Computed values

otherwise clean Si(001)-2×1, reaction CH3* → CH2* + H* (decomposition of an adsorbed fragment; the group's H moves to a surface Si atom that is bonded to its site, and its C atom bonds to a surface Si atom that is bonded to its site) at neighbouring atoms of two dimers in one row (Si-CH3 and Si-H), 2.36 nm² cell; r2SCAN+rVV10; outward dipole change Δμ per cell (TS − initial surface) 0.08 e Å; transition-state Hirshfeld charge of the reacting carbon atom -0.11 e; transition-state Hirshfeld charge of the reacting hydrogen atom 0.00 e
SiO2(101) (α-cristobalite, 4.9 single silanols/nm²), reaction Ge-O-H* + Sn(NMe2)4 → Ge-O-Sn(NMe2)3* + HNMe2 (next cycle's ligand exchange; following O-H* + GeCl4 → O-GeCl3* + HCl and then O-GeCl3* + H2O → O-GeCl2(OH)* + HCl and then O-GeCl2(OH)* + H2O → O-GeCl(OH)2* + HCl and then O-GeCl(OH)2* + H2O → O-Ge(OH)3* + HCl; the grafted Ge is bonded to one O of the surface), slab area 1.63 nm² per cell; r2SCAN+rVV10; net change over the step in the simulation cell's out-of-plane dipole (positive outwards, initial surface to final surface, any gas-phase product removed) 0.59 e Å
β-Si3N4(0001) with 6.0 F and 6.0 NH per nm², etch step (*N)2SiF2 + CF4(g) → (*N)SiF3 + *N(CF3) (CF4 breaking the Si-N back bond; once the site has reacted with 1 HF; the site also has a dative bond to *NH2), 1.50 nm² cell; r2SCAN+rVV10; dipole change Δμ per cell along the outward surface normal (TS minus starting surface) 0.48 e Å; outward dipole moment of the cell with the products adsorbed, relative to the unreacted surface -0.16 e Å
H-terminated Ge(100)-(2×1) (one H per dimer atom), etch step (*Ge)2(*GeH)Ge(OH) + HF(g) → (*Ge)(*GeH)GeF(OH) + *GeH (HF breaking the Ge-Ge back bond), supercell cross-section 1.28 nm²; r2SCAN+rVV10; dipole change Δμ per cell along the outward surface normal (TS minus starting surface) -0.09 e Å; transition-state Hirshfeld charge of the reacting fluorine atom -0.15 e; transition-state Hirshfeld charge of the reacting hydrogen atom 0.05 e; outward dipole moment of the cell with the products adsorbed, relative to the unreacted surface -0.13 e Å
clean AlN(10-10), reaction PH3(g) → PH2* + H* (dissociative adsorption; PH2 goes to the Al atom and H to the N atom) at two bonded surface atoms (bare Al and bare N), 1.23 nm² cell; r2SCAN+rVV10; outward dipole change Δμ per cell (TS − initial surface) 0.17 e Å; Δμz (outward), adsorbed-product state minus pre-step surface 0.17 e Å
clean InP(110) surface, reaction Ga(C2H5)3(g) → Ga(C2H5)2* + C2H5* (dissociative adsorption; Ga(C2H5)2 goes to the P atom and C2H5 to the In atom) at two bonded surface atoms (bare In and bare P), slab area 1.47 nm² per cell; r2SCAN+rVV10; outward dipole change Δμ per cell (TS − initial surface) 0.29 e Å; Δμz (outward), adsorbed-product state minus pre-step surface 0.38 e Å
otherwise clean GaP(110), reaction CH3* → CH2* + H* (decomposition of an adsorbed fragment; the group's H moves to a surface P atom that is three or more bonds from its site, and its C atom bonds to a surface Ga atom that is two bonds from its site) at two bonded surface atoms (Ga-CH3 and P-H), 1.25 nm² cell; r2SCAN+rVV10; outward dipole change Δμ per cell (TS − initial surface) 0.01 e Å; Δμz (outward), adsorbed-product state minus pre-step surface 0.08 e Å
clean anatase (101) face of TiO2, reaction SiH3(NiPr2) → SiH3* + NiPr2* (dissociative adsorption), slab area 1.16 nm² per cell; r2SCAN+rVV10; Δμz (outward), adsorbed-product state minus pre-step surface 0.50 e Å